First-principles data

## VNbO₅ [Pnma]
G₀W₀@r2SCAN results
bandgap calculated with G0W0: 4.06 eV

## Al₄Os₄Ba [P4/nmm]
DFT-r2SCAN results
formation energy: -0.24 eV per atom

## InSBr [R3m]
HSE06+D3 results
atomic volume: 25.2 Å³ per atom

## SnMg₂Te₂I₂ [R-3m]
r2SCAN+rVV10 results
shear modulus μ: 14 GPa
Young's modulus E: 36 GPa